Formula  Case  Functional  Remark  Result
clean W(110)  reaction WOCl4 → WOCl3* + Cl* at a full inhibitor layer of aniline (bound by aniline → C6H6N* + ½ H2; 2.7 per nm²), lateral cell area: 1.48 nm²  r²SCAN+rVV10  not checked against measurements  ΔE_r for forming the adsorbed products from the non-interacting reactants -2.26 eV
a-SiO2 (4.1 OH/nm²)  reaction O-H* + RuCpEt(CO)2 → O-Ru(C5H5)(CO)2* + C2H6 (RuCpEt(CO)2 = dicarbonyl(cyclopentadienyl)(ethyl)ruthenium) at a full inhibitor layer of acetic acid (bound by AcOH + OH* → C2H3O2* + H2O; 3.4 per nm²), lateral cell area: 1.45 nm²  ωB97M-V//r²SCAN+rVV10  not checked against measurements; a spectator ligand has slipped on or left its metal; one patch of a glass that a learned potential made; the slab has a lower form  ΔE_r for forming the adsorbed products from the non-interacting reactants 0.63 eV
bare TiN(100)  reaction [C2H6N]* + Ru(acac)2(CO)2 → [C2H6N]Ru(acac)2(CO)* + CO (Ru(acac)2(CO)2 = bis(acetylacetonato)dicarbonylruthenium) at a full inhibitor layer of bis(dimethylamino)dimethylsilane (bound by SiMe2(NMe2)2 → SiC4H12N* + C2H6N*; 1.1 per nm²), 1.78 nm² cell  r²SCAN+rVV10  not checked against measurements  ΔE_rxn (separated reactants → separated products) 1.21 eV
bare Cu(100)  reaction MoCl5 → MoCl4* + Cl* at a full inhibitor layer of butanethiol (bound by BuSH → C4H9S* + ½ H2; 5.9 per nm²), less one molecule per cell,, 1.01 nm² cell  r²SCAN+rVV10  not checked against measurements; includes a rearrangement of the surface; the inhibitors move aside, over an unknown barrier; the reference layer relaxed to a lower form  ΔE_r for forming the adsorbed products from the non-interacting reactants -2.26 eV